{"compound": "Zr₂Zn₃", "space_group": "Fdd2", "system": "(100)-oriented surface, slab thickness = 9.3 Å", "method": "r2SCAN+SOC", "density of states within about 0.2 eV of the Fermi energy [states/eV per atom]": 1.155}
{"compound": "PdAuIn₂", "space_group": "P3̄m1", "system": "(101̄0)-oriented surface, slab thickness = 7.3 Å", "method": "BEEF-vdW", "density of states within about 0.2 eV of the Fermi energy [states/eV per atom]": 0.472}